With MACE-MPA-0 (machine-learned potential), we obtain for CrCo4 [I4/m, No. 87] a bulk modulus K of 217 GPa.
Calculations on Sc7Ni2Te2 [Imm2, No. 44] (uniaxially strained by +1.5% along [100]) with PBEsol yield an atomic volume of 21 Å^3/atom.